First-principles data

Crystal, System, Method, Remark, Result
amorphous InGaZnO4, "O atom (bonded to 1 In, 1 Ga and 2 Zn; 3.05 Å from the defect) at interstitial H (charge -1; as H on metal; nearest metals Zn at 1.6 Å, In at 1.9 Å, Zn at 2.6 Å, Ga at 3.0 Å and In at 3.3 Å)", HSE06 on r²SCAN geometries, such values missed their lab check; a learned potential made the glass; usually not the lowest form at this charge, quadrupole coupling C_Q of ¹⁷O -1.30 MHz
a-In–Ga–Zn–O with cation ratio In:Ga:Zn = 2:1:2, "O atom (bonded to 2 In, 1 Ga and 1 Zn; 2.73 Å from the defect) at interstitial H (charge -1; as H on metal; nearest metals In at 1.8 Å, In at 2.0 Å, In at 3.0 Å, Ga at 3.0 Å and Zn at 3.2 Å)", HSE06 on r²SCAN geometries, such values missed their lab check; a learned potential made the glass; usually not the lowest form at this charge, quadrupole coupling C_Q of ¹⁷O -2.80 MHz
amorphous indium gallium oxide with an atomic In:Ga ratio of 1:5, "O atom (bonded to 1 In and 2 Ga; 3.99 Å from the defect) at an O vacancy (charge +2; the missing O was bonded to 3 Ga; nearest metals Ga at 2.1 Å, Ga at 2.6 Å, Ga at 2.7 Å, Ga at 3.1 Å and Ga at 3.4 Å)", LAK on r²SCAN geometries, "such values missed their lab check; a learned potential made the glass; includes a lasting rearrangement of the glass; the sign means little, as η is near 1", quadrupole coupling C_Q of ¹⁷O -2.30 MHz
a-In–Ga–Zn–O with cation ratio In:Ga:Zn = 5:1:3, "O atom (bonded to 2 In and 2 Zn; 3.40 Å from the defect) at an O vacancy (charge +2; the missing O was bonded to 2 In, 1 Ga and 1 Zn; nearest metals In at 2.3 Å, In at 2.3 Å, Zn at 2.5 Å, Ga at 2.9 Å and In at 3.3 Å)", LAK on r²SCAN geometries, such values missed their lab check; a learned potential made the glass; the structure isn't a minimum in HSE06; includes a lasting rearrangement of the glass, quadrupole coupling C_Q of ¹⁷O 3.06 MHz
a-In–Ga–Zn–O with cation ratio In:Ga:Zn = 3:1:2, "O atom (bonded to 3 In and 1 Zn; 3.45 Å from the defect) at an O vacancy (charge +2; the missing O was bonded to 2 In and 1 Zn; nearest metals Zn at 2.0 Å, In at 2.3 Å, In at 2.6 Å, Ga at 3.2 Å and Zn at 3.3 Å)", HSE06 on r²SCAN geometries, such values missed their lab check; a learned potential made the glass, quadrupole coupling C_Q of ¹⁷O 4.57 MHz
a-In–Ga–Zn–O with cation ratio In:Ga:Zn = 2:1:1, "O atom (bonded to 2 In, 1 Ga and 1 Zn; 2.51 Å from the defect) at an O vacancy (charge 0; the missing O was bonded to 2 Ga and 1 Zn; nearest metals Ga at 1.4 Å, Ga at 1.5 Å, Zn at 2.1 Å, Ga at 2.8 Å and Ga at 3.7 Å)", LAK on r²SCAN geometries, such values missed their lab check; a learned potential made the glass, quadrupole coupling C_Q of ¹⁷O 3.79 MHz
amorphous-phase Ga2O3, "O atom (bonded to 3 Ga at 1.85 to 2.09 Å), defect-free quenched configuration #1", DFT (r2SCAN), such values missed their lab check; a learned potential made the glass, quadrupole coupling C_Q of ¹⁷O 5.02 MHz; field-gradient asymmetry η 0.42
amorphous In-Ga-Zn oxide (In:Ga:Zn = 2:3:1), "O atom (bonded to 2 Ga and 1 Zn; 2.70 Å from the defect) at an O vacancy holding two H (charge +2; as one H on metal and a hydroxyl; the missing O was bonded to 1 In and 2 Ga; nearest metals Ga at 2.0 Å, In at 2.0 Å, Ga at 2.5 Å, Zn at 3.5 Å and Ga at 3.5 Å)", DFT (r2SCAN), such values missed their lab check; a learned potential made the glass, quadrupole coupling C_Q of ¹⁷O 4.81 MHz; field-gradient asymmetry η 0.48
amorphous-phase In2O3, "O atom (bonded to 3 In; 2.35 Å from the defect) at an O vacancy holding two H (charge +2; as one H on metal and a hydroxyl; the missing O was bonded to 4 In; nearest metals In at 2.0 Å, In at 2.1 Å, In at 2.7 Å, In at 2.8 Å and In at 3.8 Å)", HSE06 on r²SCAN geometries, such values missed their lab check; a learned potential made the glass, quadrupole coupling C_Q of ¹⁷O 3.62 MHz
amorphous In-Ga-Zn oxide (In:Ga:Zn = 2:2:1), "O atom (bonded to 1 In and 2 Ga at 1.83 to 2.12 Å), defect-free, quenched sample 4", DFT (r2SCAN), such values missed their lab check; a learned potential made the glass, quadrupole coupling C_Q of ¹⁷O 4.85 MHz; field-gradient asymmetry η 0.88
amorphous In-Zn oxide (In:Zn = 1:5), "O atom (bonded to 4 Zn; 2.45 Å from the defect) at an O vacancy holding two H (charge 0; as two H on metals; the missing O was bonded to 1 In and 3 Zn; nearest metals Zn at 2.0 Å, Zn at 2.1 Å, In at 2.4 Å, Zn at 2.6 Å and Zn at 2.6 Å)", HSE06 on r²SCAN geometries, such values missed their lab check; a learned potential made the glass, quadrupole coupling C_Q of ¹⁷O 2.29 MHz
a-In–Ga–Zn–O with cation ratio In:Ga:Zn = 5:1:6, "O atom (bonded to 2 In and 1 Zn; to 2 In and 2 Zn without the defect; 2.71 Å from the defect) at an O vacancy (charge 0; the missing O was bonded to 1 In and 3 Zn; nearest metals In at 1.5 Å, Zn at 1.5 Å, Zn at 2.4 Å, Zn at 2.9 Å and In at 3.5 Å)", DFT (r2SCAN), such values missed their lab check; a learned potential made the glass; it may ionize in a larger cell, quadrupole coupling C_Q of ¹⁷O 5.66 MHz; field-gradient asymmetry η 0.47
a-In–Ga–Zn–O with cation ratio In:Ga:Zn = 3:1:1, "O atom (bonded to 2 In, 1 Ga and 1 Zn; 3.92 Å from the defect) at interstitial H (charge -1; as H on metal; nearest metals In at 1.9 Å, In at 2.1 Å, In at 2.9 Å, In at 3.2 Å and In at 3.7 Å)", HSE06 on r²SCAN geometries, such values missed their lab check; a learned potential made the glass; usually not the lowest form at this charge; includes a lasting rearrangement of the glass, quadrupole coupling C_Q of ¹⁷O 3.11 MHz
amorphous In-Ga-Zn oxide (In:Ga:Zn = 4:2:3), "O atom (bonded to 2 In and 2 Zn; 3.64 Å from the defect) at interstitial H (charge -1; as a hydroxyl; nearest metals In at 2.6 Å, In at 2.7 Å, In at 3.0 Å, Zn at 3.0 Å and In at 3.2 Å)", LAK on r²SCAN geometries, "such values missed their lab check; a learned potential made the glass; metals trap two of the electrons, and in HSE06 such forms are almost never as stable as charge +1", quadrupole coupling C_Q of ¹⁷O 1.47 MHz
amorphous indium gallium oxide with an atomic In:Ga ratio of 2:1, "O atom (bonded to 2 In and 2 Ga at 1.89 to 2.47 Å), defect-free quenched configuration #1", DFT (r2SCAN), "such values missed their lab check; a learned potential made the glass; the sign means little, as η is near 1", quadrupole coupling C_Q of ¹⁷O -2.32 MHz; field-gradient asymmetry η 0.96
amorphous In-Ga-Zn oxide (In:Ga:Zn = 10:1:1), "O atom (bonded to 3 In and 1 Zn; 2.97 Å from the defect) at interstitial H (charge -1; as H on metal; nearest metals In at 2.0 Å, In at 2.0 Å, In at 2.5 Å, In at 3.0 Å and Zn at 3.1 Å)", DFT (r2SCAN), such values missed their lab check; a learned potential made the glass; usually not the lowest form at this charge, quadrupole coupling C_Q of ¹⁷O 2.69 MHz; field-gradient asymmetry η 0.62
a-In–Ga–Zn–O with cation ratio In:Ga:Zn = 1:3:6, "O atom (neighbours Zn at 1.88 Å (which has 5 O), Ga at 1.89 Å (4 O), Zn at 1.92 Å (4 O); 2.42 Å from the defect) at interstitial H (charge -1; as H on metal; nearest metals Ga at 1.6 Å, Zn at 1.9 Å, Ga at 2.5 Å, Zn at 3.2 Å and Zn at 3.5 Å)", HSE06 on r²SCAN geometries, such values missed their lab check; a learned potential made the glass; usually not the lowest form at this charge, quadrupole coupling C_Q of ¹⁷O 3.84 MHz; field-gradient asymmetry η 0.09
a-In–Ga–Zn–O with cation ratio In:Ga:Zn = 1:4:1, "O atom (bonded to 1 In and 2 Ga; 2.41 Å from the defect) at interstitial H (charge +1; as a hydroxyl; nearest metals Ga at 2.5 Å, In at 2.7 Å, Ga at 2.8 Å, In at 3.1 Å and Ga at 3.2 Å)", HSE06 on r²SCAN geometries, such values missed their lab check; a learned potential made the glass, quadrupole coupling C_Q of ¹⁷O 3.96 MHz
amorphous indium zinc oxide with an atomic In:Zn ratio of 1:1, "O atom (bonded to 3 In and 1 Zn; 3.40 Å from the defect) at an O vacancy holding two H (charge +2; as one H on metal and a hydroxyl; the missing O was bonded to 2 In and 1 Zn; nearest metals Zn at 1.9 Å, In at 2.0 Å, In at 2.3 Å, In at 3.2 Å and In at 3.4 Å)", LAK on r²SCAN geometries, such values missed their lab check; a learned potential made the glass, quadrupole coupling C_Q of ¹⁷O -1.19 MHz
a-In–Ga–Zn–O with cation ratio In:Ga:Zn = 1:3:2, "O atom (bonded to 2 In and 1 Zn; 3.97 Å from the defect) at an O vacancy holding two H (charge +2; as one H on metal and a hydroxyl; the missing O was bonded to 2 In and 1 Ga; nearest metals Ga at 1.9 Å, In at 2.1 Å, In at 2.2 Å, Ga at 3.2 Å and Ga at 3.2 Å)", DFT (r2SCAN), such values missed their lab check; a learned potential made the glass, quadrupole coupling C_Q of ¹⁷O 6.01 MHz; field-gradient asymmetry η 0.42
amorphous indium gallium oxide with an atomic In:Ga ratio of 1:2, "O atom (bonded to 1 In and 3 Ga; to 3 Ga without the defect; 3.77 Å from the defect) at interstitial H (charge -1; as a hydroxyl; nearest metals Ga at 2.4 Å, In at 2.5 Å, In at 2.8 Å, Ga at 2.9 Å and Ga at 3.0 Å)", LAK on r²SCAN geometries, "such values missed their lab check; a learned potential made the glass; it may ionize in a larger cell; metals trap two of the electrons, and in HSE06 such forms are almost never as stable as charge +1", quadrupole coupling C_Q of ¹⁷O 4.01 MHz
amorphous indium gallium oxide with an atomic In:Ga ratio of 3:1, "O atom (bonded to 3 In and 1 Ga at 1.98 to 2.26 Å), defect-free quenched configuration #4", HSE06 on r²SCAN geometries, such values missed their lab check; a learned potential made the glass, quadrupole coupling C_Q of ¹⁷O 2.19 MHz
a-In–Ga–Zn–O with cation ratio In:Ga:Zn = 1:1:2, "O atom (bonded to 3 In and 1 Zn at 2.03 to 2.33 Å), defect-free quenched configuration #4", HSE06 on r²SCAN geometries, such values missed their lab check; a learned potential made the glass, quadrupole coupling C_Q of ¹⁷O -3.62 MHz